Calculated properties

Ge4S2SeTe [I-4m2, No. 119] (at 2 GPa) was studied in PBE, where its change in volume equals -3.206 %.
Within PBE, SiSbAsO7 [P63, No. 173] (at 5 GPa) is found to have a change in volume of -7.074 %.
Within PBE+D3(BJ), ordered SnS1.5Se0.5 [P3m1, No. 156] (at 4 GPa) is found to have a change in volume of -8.891 %.
Within PBEsol, Pt8Bi2Te [P4/mmm, No. 123] (at 1.5 GPa) is found to have a change in volume of -0.848 %.
TaNbVN3 [P3m1, No. 156] (at 2 GPa) was studied in PBEsol, where its change in volume equals -0.570 %.
GaAlNP [R3m] (at 10 GPa) was studied in r2SCAN, where its change in volume equals -6.839 %.
Within PBE+D3(BJ), WMoS3Se [P3m1, No. 156] (at 3 GPa) is found to have a change in volume of -4.573 %.
Fe6GaSn [P-6m2, No. 187] (at 2.5 GPa) was studied in PBE, where its change in volume equals -1.579 %.
LiLaTi2O6 [I-42m, No. 121] (at 3 GPa) was studied in r2SCAN, where its change in volume equals -1.671 %.
ordered Ge0.25Si0.75 [P3m1, No. 156] (at 4 GPa) was studied in PBEsol, where its change in volume equals -4.065 %.
Within r2SCAN, AgCuNiSn [R3m] (at 10 GPa) is found to have a change in volume of -6.747 %.
Within PBE, AsAlO3 [R3m] (at 1.5 GPa) is found to have a change in volume of -1.478 %.
Zr3TiO8 [P-4m2] (at 2.5 GPa) was studied in PBEsol, where its change in volume equals -1.312 %.
Zr2Ti4NbN7 [R-3m, No. 166] (at 3 GPa) was studied in PBE, where its change in volume equals -1.091 %.
PbTi2SnO6 [P4/mmm, No. 123] (at 1.5 GPa) was studied in PBEsol, where its change in volume equals -0.754 %.
Within PBEsol, ordered InTe0.5S0.5 [R-3m, No. 166] (at 2 GPa) is found to have a change in volume of -3.194 %.